Task: estimate the PBE0-D3(BJ)//ωB97X-D3(BJ) result for the bimolecular gas-phase exchange Ta(CH3)3Cl2 + SiCl(CH3)3 → Ta(CH3)2Cl3 + Si(CH3)4 (remark: not checked against measurements).
Answer: ΔH‡ (298 K, singlet path, vs. separated reactants) 159.5 kJ/mol

Task: estimate the PBE0-D3(BJ)//ωB97X-D3(BJ) (ωB97X-V for some structures) result for the gas-phase addition MoO2(acac)2 + SiH4 → Mo(SiH3O)(acac)2(OH) (acac: acetylacetonate) (remark: not checked against measurements).
Answer: ΔH‡ (298 K, singlet path, vs. separated reactants) 108.3 kJ/mol

Q: What does PW6B95-D3(BJ)//ωB97X-D3(BJ) give for the gas-phase ligand exchange ZrH2F2 + SiH4 → ZrH3F + SiH3F (remark: not checked against measurements; the saddle lies below the separated products)?
A: The ΔH‡ (298 K, singlet path, vs. separated reactants) is 89.0 kJ/mol.

Task: estimate the ωB97M-V//ωB97X-D3(BJ) result for the gas-phase protolysis Sn(CH3O)3Cl + CH3OH → Sn(CH3O)4 + HCl (remark: this method missed its lab check on activation energies; the saddle lies below the separated products).
Answer: ΔH‡ (298 K, singlet path, vs. separated reactants) 38.1 kJ/mol

Q: What does PBE0-D3(BJ)//ωB97X-D3(BJ) give for the vapor-phase exchange reaction of Ti(CH3)Cl3 with SiH3N(CH3)2 yielding Ti(N(CH3)2)(CH3)Cl2 and SiH3Cl (remark: not checked against measurements)?
A: The ΔH‡ (298 K, singlet path, vs. separated reactants) is 27.0 kJ/mol.

Task: estimate the PW6B95-D3(BJ)//ωB97X-D3(BJ) result for the homogeneous gas-phase protolytic reaction between SiHCl2I and HI producing SiCl2I2 and H2 (remark: the same calculation in ωB97M-V missed its lab check on activation energies).
Answer: ΔH‡ (298 K, singlet path, vs. separated reactants) 167.1 kJ/mol

Q: What does r2SCAN-D4//ωB97X-D3(BJ) give for the gas-phase protolysis Sn(CH3)2(NH2)2 + NH3 → Sn(CH3)(NH2)3 + CH4 (remark: the same calculation in ωB97M-V missed its lab check on activation energies)?
A: The ΔH‡ (298 K, singlet path, vs. separated reactants) is 136.2 kJ/mol.

Q: What does PW6B95-D3(BJ)//ωB97X-D3(BJ) give for the gas-phase protolysis Ir(cod)Cp + HI → Ir(cod)I + CpH (cod: 1,5-cyclooctadiene) (remark: the same calculation in ωB97M-V missed its lab check on activation energies; the saddle lies below the separated products)?
A: The ΔH‡ (298 K, singlet path, vs. separated reactants) is 68.5 kJ/mol.

Task: estimate the ωB97M-V//ωB97X-D3(BJ) result for the gas-phase ligand exchange Rh(hfac)(CO)2 + Al(CH3)2Cl → RhCl(CO)2 + Al(hfac)(CH3)2 (hfac: hexafluoroacetylacetonate) (remark: not checked against measurements; the saddle lies below the separated products).
Answer: ΔH‡ (298 K, singlet path, vs. separated reactants) -52.2 kJ/mol

Q: What does PBE0-D3(BJ)//ωB97X-D3(BJ) give for the gas-phase abstraction Al(CH3CH(CH3)O)(CH3)2 + NH2 → Al(CH3CH(CH3)O)(CH2)(CH3) + NH3 (remark: the same calculation in ωB97M-V missed its lab check on activation energies; the saddle lies below the separated products)?
A: The activation enthalpy at 298 K relative to the separated reactants on the doublet surface is -39.9 kJ/mol.

Q: What does PW6B95-D3(BJ)//ωB97X-D3(BJ) give for the bimolecular gas-phase exchange HfH2(CH3O)2 + AlH3 → HfH3(CH3O) + AlH2(CH3O) (remark: not checked against measurements; the saddle lies below the separated products)?
A: The ΔH‡ (298 K, singlet path, vs. separated reactants) is -70.6 kJ/mol.

Task: estimate the CCSD(T)//ωB97X-D3(BJ) result for the homogeneous gas-phase protolytic reaction between SiCl2I2 and HI producing SiClI3 and HCl (remark: the same calculation in ωB97M-V missed its lab check on activation energies; its basis overbinds saddles with such heavy atoms, so the barrier is probably too low).
Answer: ΔH‡ (298 K, singlet path, vs. separated reactants) 174.6 kJ/mol

Task: estimate the r2SCAN-D4//ωB97X-D3(BJ) result for the homogeneous gas reaction RhH(CO)4 + SiF2 → Rh(SiHF2)(CO)4 (bond insertion) (remark: the same calculation in ωB97M-V missed its lab check on activation energies).
Answer: ΔH‡ (298 K, singlet path, vs. separated reactants) 51.7 kJ/mol

Task: estimate the PW6B95-D3(BJ)//ωB97X-D3(BJ) result for the homogeneous gas-phase protolytic reaction between AlH(CH3)2 and CH3SH producing Al(CH3S)(CH3)2 and H2 (remark: the same calculation in ωB97M-V missed its lab check on activation energies).
Answer: ΔH‡ (298 K, singlet path, vs. separated reactants) -14.4 kJ/mol

Q: What does PBE0-D3(BJ)//ωB97X-D3(BJ) give for the homogeneous gas-phase protolytic reaction between Al(CH3O)(CH3)Cl and CH3OH producing Al(CH3O)2Cl and CH4 (remark: the same calculation in ωB97M-V missed its lab check on activation energies)?
A: The ΔH‡ (298 K, singlet path, vs. separated reactants) is -21.5 kJ/mol.

Task: estimate the ωB97M-V//ωB97X-D3(BJ) result for the gas-phase abstraction Ni(Me-amd)2 + CH3 → Ni(CH3NC(CH3)NCH2)(Me-amd) + CH4 (Me-amd: N,N'-dimethylacetamidinate) (remark: this method missed its lab check on activation energies).
Answer: activation enthalpy at 298 K relative to the separated reactants on the doublet surface 31.8 kJ/mol

Task: estimate the ωB97M-V//ωB97X-D3(BJ) result for the homogeneous gas-phase protolytic reaction between TiCl4 and CH3SH producing Ti(CH3S)Cl3 and HCl (remark: this method missed its lab check on activation energies).
Answer: ΔH‡ (298 K, singlet path, vs. separated reactants) 77.8 kJ/mol